DFT results

| Crystal | Space group | System | Method | Frequency below which heat is carried (50%) [cm-1] | Frequency below which heat is carried (90%) [cm-1] |
|---|---|---|---|---|---|
| BaAl₄O₇ | Pmn2₁ | at 300 K | DFT (r2SCAN) | 241 | 501 |
| MgNiGe2O6 | C2/c | at 300 K | r2SCAN+U | 61 | 181 |
| NiVO₄ | C2/m | at 300 K | r2SCAN+U | 74 | 229 |
| BiAlRuO₆ | P4₂nm | at 600 K | DFT (r2SCAN) | 70 | 205 |
| Ba₂SrSc₂O₆ | I4/mmm | at 600 K | DFT (r2SCAN) | 71 | 362 |
| stannite Cu₂CdGeSe₄ | I4̄2m | at 300 K | DFT (r2SCAN) | 26 | 68 |
| vacancy-ordered double perovskite Rb₂TiCl₆ | Fm3̄m | at 300 K | r2SCAN+rVV10 | 35 | 320 |
| CsTmS₂ | R3̄m | at 300 K | r2SCAN+rVV10 | 50 | 107 |
| Ba₇Fe(BO₃)₆ | R3̄ | at 300 K | r2SCAN+U | 38 | 85 |
| YBi₂O₄I | P4/mmm | at 300 K | DFT (r2SCAN) | 71 | 270 |
| FeZr₂S₄ | Cm | at 600 K | DFT (r2SCAN) | 54 | 103 |
| D022 TaPd3 | I4/mmm | at 600 K | DFT (r2SCAN) | 93 | 162 |
| Cs3Nb2Cl9 | P63/mmc | at 300 K | r2SCAN+rVV10 | 26 | 64 |
| P-AuBr | - | at 300 K | r2SCAN+rVV10 | 36 | 165 |
| Y4GeTe4 | C2/m | at 300 K | r2SCAN+rVV10 | 43 | 107 |
| BaSr2GaO4F | I4/mcm | at 300 K | DFT (r2SCAN) | 59 | 216 |
| AgWSbO6 | P-31c | at 300 K | DFT (r2SCAN) | 56 | 245 |
| τ-boride Co₂₀Al₃B₆ | - | at 600 K | DFT (r2SCAN) | 80 | 170 |
| TiAl₂ | Cmmm | at 600 K | DFT (r2SCAN) | 176 | 274 |
| Ba₃W₂O₉ | R3̄c | at 300 K | DFT (r2SCAN) | 40 | 232 |
| monoclinic Cu₂SiS₃ | Cc | at 300 K | DFT (r2SCAN) | 37 | 62 |
| RbMgBO₃ | P2₁3 | at 300 K | DFT (r2SCAN) | 44 | 136 |
| K₃Au₃As₂ | R3̄m | at 300 K | r2SCAN+rVV10 | 22 | 76 |
| Cs₂LiPO₄ | Cmc2₁ | at 300 K | DFT (r2SCAN) | 33 | 143 |